r2SCAN+rVV10 predicts that Pb grown pseudomorphically on the clean ZrN(100) surface (remark: this method missed its lab check on wetting) has a ΔE per atom for adding monolayer 1 from unstrained bulk metal (< 0 for wetting) of -0.02 eV, a per-atom energy of added monolayer 2 with the unstrained bulk metal as zero of -0.06 eV, a Δγ = (EML/sub − E_sub − N E_bulk)/A of -0.04 J m-2 and an average energy per atom to desorb the whole first monolayer as free atoms of 3.13 eV. rev-vdW-DF2 gives a bilayer of MoSSe (S-Mo-Se from the bottom) in AbA BcB stacking (sites lettered from the bottom, anions in capitals) (remark: not checked against measurements; sensitive to the choice of valence shells) a vertical distance between the nearest atomic planes of adjacent layers of 3.060 Å. ωB97M-V//r2SCAN+rVV10 gives the reaction O-H* + MoO2Br2 → O-MoOBr2(OH)* on amorphous Ta2O5 with 4.7 OH per nm² (1.27 nm² cell) (remark: not checked against measurements; one patch of a glass that a learned potential made; other bonds change too; the slab has a lower form) a ΔEr for forming the adsorbed products from the non-interacting reactants, with the surface annealed of -1.42 eV. LAK on r2SCAN geometries gives an O atom (bonded to 1 Ga and 2 Zn; 3.94 Å from the defect) at an O vacancy (charge +2; the missing O was bonded to 1 In and 3 Zn; nearest metals Zn at 1.9 Å, Zn at 2.1 Å, In at 2.2 Å, Zn at 2.5 Å and Zn at 3.6 Å) in amorphous In-Ga-Zn oxide (In:Ga:Zn = 1:1:4) (remark: such values missed their lab check; a learned potential made the glass) a C_Q(¹⁷O) of 4.65 MHz. HSE06 hybrid DFT predicts that substitutional P on the Sn site in freestanding 1T-SnS2 monolayer (remark: such sites, shapes and spins missed their lab check) has a net spin polarization N_↑ − N_↓ in the +2 charge state of 1 μ_B, a d_min(P–S) in charge state +2 of 2.05 Å, a Bader charge of P for the defect in charge state +2 of 1.46 e, a net spin polarization N_↑ − N_↓ in the +1 charge state of 0.0 μ_B, a d_min(P–S) in charge state +1 of 2.06 Å and a Bader charge of P for the defect in charge state +1 of 1.41 e. rev-vdW-DF2 gives the bond scission of adsorbed CH3C(CH)CHC(CH2)CH3 that gives CH3C(CH)CHC(CH)CH3* and H* on ruthenium (10-15) a dTS(C-H), breaking bond of 1.59 Å, an absolute value of the transition-state imaginary frequency, frozen slab of 836 cm^-1, a net atomic Bader charges summed over the adsorbate in the transition state of -0.68 e and a ZPE difference between transition state and initial state of -0.05 eV. LDA on r2SCAN geometries predicts that the coherent twin boundary through the anions on (111) in MgO (Fm-3m) (remark: not checked against measurements) has a fault energy per unit area of 687 mJ/m². DFT-LDA predicts that tetragonal (P42/nmc) ZrO2 with Be on 3.12% of the cation sites and compensating vacancies on 1.56% of the O sites (clamped to the polar phase's (111) plane at -2% biaxial strain, in its own lowest orientation, one quasi-random Zr31BeO63 cell) (remark: not checked against measurements) has a shortest lattice parameter of the pseudocubic cell of 5.011 Å, an intermediate pseudocubic lattice parameter of 5.016 Å and a maximum pseudocubic lattice parameter of 5.113 Å. CCSD(T) with measured sublimation enthalpies predicts that the reaction Rh(CH2CHCH2)(CO)2(g) + 17/2 O3(g) → Rh(s) + 5 CO2(g) + 2 H2(g) + 17/2 O2(g) + 1/2 H2O(g) has a ΔH(298 K) of reaction of -32.21 eV. a collision-limit estimate on r2SCAN-D4//PBE0-D3(BJ) predicts that the gas-phase reaction Mg(dmamp)2 → Mg(dmamp) + dmamp (dmamp: 1-dimethylamino-2-methyl-2-propoxo) (remark: not checked against measurements) has a log10 k∞ (s⁻¹), upper bound, 200 °C of -27.1, a log10 k∞ (s⁻¹), upper bound, 300 °C of -18.5 and a log10 k∞ (s⁻¹), upper bound, 400 °C of -12.5. RPBE gives O-vacancy defect near the interface of an amorphous HfO2 film on amorphous InGaZnO4 (0.7 Å into the amorphous HfO2 from interface 2, total charge 0, reaction: the O vacancy + H2 → 2 H on its cations) (remark: one path at one site in one model; a lower spin state wasn't relaxed; not checked against measurements) a TS energy referenced to the separated reactants, neutral site and gas-phase H2 of 1.28 eV. HSE06 (relaxed in HSE06) predicts that interstitial O in amorphous In-Zn oxide (In:Zn = 1:2) (at a site where it rests at charge 0 as a peroxide ion, with O bonded to Zn at 1.97 Å, In at 2.09 Å, and O bonded to Zn at 2.06 Å, Zn at 2.12 Å, Zn at 2.18 Å, Fermi level at the conduction band minimum, against ½O2) (remark: a learned potential made the glass; not checked against measurements, and a related check on crystals missed; one site in one model; a lower form of another sort isn't counted) has an E_form, charge state -1 of 0.60 eV. scalar-relativistic ωB97M-V predicts that an isolated neutral Se–Ba atom pair (energy: CM frame, scattering: classical, potential: repulsive part, state: lowest found) (remark: not checked against measurements) has a diffusion cross-section Q⁽¹⁾ at E = 100 eV of 5.49 Å², a diffusion cross-section Q⁽¹⁾ at E = 300 eV of 3.35 Å², a diffusion cross-section Q⁽¹⁾ at E = 1000 eV of 1.80 Å² and a diffusion cross-section Q⁽¹⁾ at E = 3000 eV of 0.942 Å². GGA-PBEsol predicts that Zr-doped rutile TiO2 (1 Zr replacing Ti in 8 formula units) ((110) film clamped to the lattice of RuO2, space group P1, the ideal rutile cell's axes a ≤ b, single domain at 0 K and fixed strain) (remark: the same calculation in r2SCAN+rVV10 missed its lab check; a very soft mode makes the permittivity uncertain normal to the film; functionals give different space groups; for one orientation of the dopants; the cell is polar, so this may be a frozen ferroelectric's response; undoped rutile TiO2 comes out much too soft) has an average static dielectric constant of 530, a static dielectric constant εs normal to the film plane of 277, a static dielectric constant ε0 in the a direction of 187, a b-axis static k value of 307 and a total (ionic + electronic) dielectric constant in the c direction of 1110. r2SCAN+rVV10 predicts that initially bare α-Al2O3(0001), after adsorbing 15.3 HF per nm² (1.37 nm² cell) (remark: a rebuilt layer, which a real surface needn't reach) has a shift of the vacuum level from the unmodified surface, relative to the potential deep in the slab of 1.19 eV. r2SCAN meta-GGA gives magnesium incorporated on the beryllium sublattice in bromellite (beryllium oxide) (defect charge of -2) an off-centre shift of magnesium relative to the lattice site of 0.16 Å. RPBE ΔSCF on r2SCAN+rVV10 geometries gives a C atom (bonded to H and 2 C; one of 2 alike) of intact adsorbed Pt(MeCp)Me3 on bare RuAl(110) surface (1.00 nm⁻² coverage) (remark: its lab check passed, but had no case like this; partly dissociated, with a bond stretched by over 18%; at best metastable, as a reacted form is lower) a C 1s binding energy (referenced to the Fermi level, calibrated to one measured line) of 283.55 eV. r2SCAN meta-GGA predicts that an O atom (bonded to 2 In and 1 Ga; 2.86 Å from the defect) at an O vacancy (charge 0; the missing O was bonded to 2 Ga and 1 Zn; nearest metals Ga at 1.1 Å, Zn at 2.1 Å, Ga at 2.8 Å, Ga at 3.0 Å and Ga at 3.2 Å) in non-crystalline InGaZnO4 (remark: not checked against measurements; a learned potential made the glass; with the core hole its sign may differ) has an initial-state ΔBE(O 1s) vs. the O mean in the defect-free film of 0.02 eV and an O 1s BE shift (initial state only, same atom, defective minus pristine) of 0.02 eV. PBEsol (partly with r2SCAN force constants) + T-matrix and Boltzmann transport gives tin incorporated on the boron sublattice in cubic boron phosphide (charge state +1, free-carrier scattering neglected, defect concentration 1 × 10²⁰ cm⁻³) (remark: the same calculation in r2SCAN missed its lab check on dopants that give free carriers; from a small supercell, whose images affect the defect strongly) a ⟨τph-def⁻¹⟩ at 1.5 THz (mass difference only) of 0.57 ns⁻¹, a ⟨τph-def⁻¹⟩ at 2 THz (mass difference only) of 2.2 ns⁻¹, a ⟨τph-def⁻¹⟩ at 3 THz (mass difference only) of 25 ns⁻¹, a ⟨τph-def⁻¹⟩ at 4 THz (mass difference only) of 360 ns⁻¹, a ⟨τph-def⁻¹⟩ at 6 THz (mass difference only) of 97 ns⁻¹ and a ⟨τph-def⁻¹⟩ at 8 THz (mass difference only) of 70 ns⁻¹. ωB97M-V//ωB97X-D3(BJ) predicts that gaseous Si(CH2SiMe3)F3 (name: trifluoro(trimethylsilylmethyl)silane) has a C 2p contribution to the hole orbital after ionisation without geometry relaxation of 68 %, a Si 3p contribution to the hole orbital after ionisation without geometry relaxation of 15 %, a H 1s contribution to the hole orbital after ionisation without geometry relaxation of 10 % and an RMS radius of the orbital vacated by vertical ionization of 1.9 Å. PBE0-D3(BJ)//ωB97X-D3(BJ) gives gaseous Ti(C5Me5)(OMe) (name: methoxo(pentamethylcyclopentadienyl)titanium) (remark: the singlet is spin-contaminated, so the true gap is probably about twice this) a triplet-to-singlet electronic energy change of 0.33 eV. scalar-relativistic ωB97M-V predicts that an isolated neutral H–Os atom pair (head-on approach along the lowest potential curve found, at the stated c.m. energy) (remark: not checked against measurements) has a minimum approach distance at an energy of 300 eV of 0.3721 Å, a minimum approach distance at an energy of 1000 eV of 0.2238 Å and a minimum approach distance at an energy of 3000 eV of 0.1301 Å. HSE06-D3(BJ)//r2SCAN+rVV10 gives the reaction O-H* + HfCl4 → O-HfCl3* + HCl at a full inhibitor layer of trimethoxy(phenyl)silane (bound by SiPh(OMe)3 + H* → SiC8H11O2* + CH4O; 2.1 per nm²), less one molecule per cell, on amorphous SiO2 with 4.1 OH per nm² (1.45 nm² cell) (remark: not checked against measurements; one patch of a glass that a learned potential made; the reference layer relaxed to a lower form; the slab has a lower form) a ΔETS (vs. separated reactants) of -0.69 eV, an activation barrier from the adsorbed state of 0.80 eV, a ΔETS, inhibited minus uninhibited surface, each at its best site of 0.04 eV, a final-state energy with products adsorbed, relative to reactants at infinite separation of -1.01 eV and a reaction energy from the separated reactants to the separated products of -0.67 eV. ωB97M-V/SMD//B3LYP-D4 with no outer waters predicts that [Zr(OH)6]2− in water (octahedral, S = 0) has a Zr partial atomic charge (IAO) of 1.66 e, a mean partial charge per coordinated hydroxide in the intrinsic atomic orbital basis of -0.61 e and an intrinsic atomic orbital (IAO) charge of the most positive hydrogen of 0.373 e. PBE0-D3(BJ) predicts that the gas-phase reaction In(dmap)3 → In(dmap)2 + dmap (dmap: 1-dimethylamino-2-propoxo) (remark: not checked against measurements) has a reaction enthalpy for bond cleavage at 298 K of 318.8 kJ/mol and a molar reaction entropy Δ_rS_m at 298 K and 1 bar of 228 J/(mol K). scalar-relativistic LDA gives an isolated neutral K–Mo atom pair (ΔE = E_pair − ΣE_atom, lowest electronic state identified) (remark: not checked against measurements) an interaction energy at a separation of 1.2 Å of 51.80 eV, an interaction energy at a separation of 1.3 Å of 34.42 eV, an interaction energy at a separation of 1.4 Å of 22.87 eV, an interaction energy at a separation of 1.5 Å of 14.95 eV, an interaction energy at a separation of 1.6 Å of 9.692 eV and an interaction energy at a separation of 1.8 Å of 4.109 eV. DD-RSH-CAM predicts that antimony incorporated on the hafnium sublattice in CdI2-type hafnium disulfide (remark: this charge state isn't settled) has a nearest-neighbour distance dNN of Sb (neighbour: S), charge +1 of 2.50 Å, an off-centre displacement of the Sb atom at charge +1 of 0.00 Å, a nearest-neighbour distance dNN of Sb (neighbour: S), charge -1 of 2.61 Å and an off-centre displacement of the Sb atom at charge -1 of 0.01 Å. r2SCAN+rVV10 predicts that the reaction HF(g) → HF(surface, split or whole) on HF-adsorbed InP(110) (surface density 6.1 HF nm⁻², no preadsorbed species) (1.47 nm² surface cell) (remark: this method missed its lab check on metals) has a mean reaction energy between zero coverage and this coverage of -1.08 eV and an average ΔE of reaction over the coverage range from 4.1 per nm² to the present coverage of -0.82 eV. ωB97M-V//ωB97X-D3(BJ) gives gaseous MoOCl(OEt) (name: chloro(ethoxo)oxomolybdenum) (remark: the singlet is spin-contaminated, so the true gap may differ much) a triplet-to-singlet electronic energy change of 0.18 eV. PBEsol on rescaled r2SCAN geometries predicts that the substitutional In-Rh pair (both on Ag sites) in Ag (silver) (Fm-3m, No. 225) (108 atoms in the defect-free supercell) (remark: the same calculation in r2SCAN missed its lab check on indium's pairs in Cu and Ag) has an Eb of the most stable configuration found (Eb > 0 for attraction) of 0.192 eV. B2GP-PLYP-D3(BJ)//ωB97X-D3(BJ) predicts that the gas-phase dissociative electron attachment e⁻ + BH2(NEtMe) → BH2 + NEtMe⁻ (remark: not checked against measurements) has a thermodynamic threshold (T = 0 K) of 4.98 eV. LAK ΔSCF on r2SCAN geometries gives an Al atom (bonded to 4 O at 1.76 to 1.87 Å; bonded to the added O; 3.2 Å into the amorphous Al2O3 from the electrode's outer plane) at interstitial O (2.1 Å into the amorphous Al2O3 from the electrode's outer plane) in a stack of TiN(001)/a-Al2O3/TiN(001) (+5.2 O/nm²) (remark: atoms' shifts narrowly missed their lab check; one small model of the interface; the stack has a lower, rebuilt form; includes a wider rearrangement of the stack; atoms move off their sites; the frozen core made Al's shifts 12% off in test molecules) an Al 2p binding energy shift with respect to the same atom without the defect of 0.36 eV.